Calculated properties

vacant Si site near the interface of SiO2 on 4H-SiC(1-100), 5.5 Å into the 4H-SiC from interface 1, at a site bonded to 4 C by HSE (remark: one site in one model; this method missed its lab check) -> isotropic C-13 hyperfine coupling of the atom with the most spin (charge state -3) 137.0 MHz